DFT results

With r²SCAN+rVV10, we obtain for Gd- and Ta-codoped o-HfO2 (Pca2₁), Gd at 3.12% and Ta at 3.12% of the cation sublattice (σ = 0, Hf30GdTaO64 SQS (one configuration), homogeneous P reversal through P4_2/nmc) a mean anion displacement relative to the cations of 0.573 Å and an effective charge per anion over the polarisation reversal path of -1.95 e.
Calculations on polar orthorhombic (Pca21) ZrO2 with Ba on 3.12% of the cation sites and compensating vacancies on 1.56% of the O sites ((001)-oriented film at +2% epitaxial strain, biaxial, one Zr31BaO63 special quasirandom structure, uniform switching in which polar layers become spacers and vice versa) with r²SCAN+rVV10 yield a mean anion displacement relative to the cations of 0.483 Å and an effective charge per anion over the polarisation reversal path of -1.88 e.
With r²SCAN+rVV10, we obtain for polar orthorhombic (Pca21) HfO2 with Fe on 6.25% of the cation sites and compensating vacancies on 1.56% of the O sites (σ = 0, Hf30Fe2O63 SQS (one configuration), homogeneous P reversal through P4_2/nmc) (remark: the tetragonal structure is distorted) a mean anion displacement relative to the cations of 0.540 Å and an effective charge per anion over the polarisation reversal path of -1.94 e.
Calculations on polar orthorhombic (Pca21) ZrO2 with Nd on 6.25% of the cation sites and compensating vacancies on 1.56% of the O sites (σ = 0, Zr30Nd2O63 SQS (one configuration), homogeneous P reversal through P4_2/nmc) with r²SCAN+rVV10 yield a mean anion displacement relative to the cations of 0.519 Å and an effective charge per anion over the polarisation reversal path of -1.97 e.
With r²SCAN+rVV10, we obtain for polar orthorhombic (Pca21) HfO2 with Sn on 25% of the cation sites (stress-free, one quasi-random Hf24Sn8O64 cell, uniform polarization reversal with the polar and spacer layers swapping roles) a mean anion displacement relative to the cations of 0.462 Å and an effective charge per anion over the polarisation reversal path of -1.88 e.
With r²SCAN+rVV10, we obtain for polar orthorhombic (Pca21) ZrO2 with Sc on 12.5% of the cation sites and Ta on 12.5% of the cation sites (stress-free, one quasi-random Zr24Sc4Ta4O64 cell, uniform polarization reversal with oxygen crossing the cation planes, through Pbcm) a mean anion displacement relative to the cations of 0.694 Å and an effective charge per anion over the polarisation reversal path of -2.02 e.
With r²SCAN+rVV10, we obtain for polar orthorhombic ZrO2 with both Sn substitution (6.25% of cation sites) and uncompensated O-site vacancies (3.12% of O sites) (0 GPa, one Zr30Sn2O62 quasirandom supercell, spatially uniform +P to −P switching, cross-plane oxygen motion through Pbcm) a mean anion displacement relative to the cations of 0.685 Å and an effective charge per anion over the polarisation reversal path of -2.10 e.
Calculations on polar orthorhombic (Pca21) HfO2 with Sr on 3.12% of the cation sites and compensating vacancies on 1.56% of the O sites ((001)-oriented film at +3% epitaxial strain, biaxial, one Hf31SrO63 special quasirandom structure, uniform switching in which polar layers become spacers and vice versa) with r²SCAN+rVV10 yield a mean anion displacement relative to the cations of 0.450 Å and an effective charge per anion over the polarisation reversal path of -1.81 e.